DFT results

Task: estimate the rev-vdW-DF2 result for HfZr2S6 (P-3m1) (-3% biaxial strain in the (0001) plane).
Answer: E_strained − E_unstrained 19.09 meV per atom and avg. in-plane stress (+ = tension) -3.781 GPa